| compound | space group | case | functional | remark | result |
|---|---|---|---|---|---|
| monoclinic MgGeP2O8 | C2/m, #12 | neutral V_Ge defect, 48 atoms per supercell, pure elements as reference | HSE | doubtful: it includes the strain energy of another functional's geometry | defect formation enthalpy ΔHf 12.70 eV |
| tetragonal ordered Mg0.75Zn0.25Au | P4/mmm, #123 | (110) slab, 4.6 Å thick | PET-OMAD-S (machine-learned potential) | - | γ_surf 0.85 J/m² |
| YAg9Bi2 | C2/m | neutral Ag vacancy (site 1 of 3), 36-atom cell, from the pure elements | r²SCAN | - | defect formation enthalpy ΔHf 0.21 eV |
| ordered GaTe0.5S0.5 | - | neutral S_Te defect in a sheet, periodic cell with 32 atoms | HSE | doubtful | IP 6.09 eV |
| cubic CuAuSn | F-43m, #216 | (110) slab, 8.6 Å thick | GGA-PBEsol | doubtful | electron work function 4.59 eV |
| hexagonal Sc3C2Sb | P63/mmc, #194 | - | HSE | - | density of states N(E) averaged over approximately EF ± 0.4 eV 0.426 states/eV per atom |
| triclinic In5AlP3As3 | P1, #1 | neutral V_In defect (site 3 of 5), 24 atoms per supercell, pure elements as reference | r²SCAN | - | defect formation enthalpy ΔHf 4.26 eV |
| orthorhombic GeO2 | Ima2, #46 | neutral V_O defect (site 2 of 3), periodic cell with 36 atoms | r²SCAN | - | average displacement of first-nearest-neighbor atoms away from the defect site -0.276 angstrom; greatest distance moved by any host atom 0.293 angstrom |